ensemble Monte Carlo (on r2SCAN's valleys corrected by HSE06) gives zinc hexathiohypodiphosphate (C2/m) (bands: hse06, direction: fastest, kelvin: 700, field: 100, length: 50) an electron peak velocity v_peak at 700 K of 0.44 10⁷ cm/s, a field strength at which the electron drift velocity rises to 90% of its maximum (T = 700 K) of 98 kV/cm, a relative decrease in electron velocity between the peak-velocity field and twice that field at 700 K of 14 %, a drift velocity of electrons at 700 K in an electric field of 100 kV/cm of 0.40 10⁷ cm/s, an average carrier energy for electrons at 700 K under a 100 kV/cm applied field of 0.201 eV and an electron ⟨v⟩ over the first 50 nm travelled at F = 100 kV/cm and T = 700 K of 0.402 10⁷ cm/s.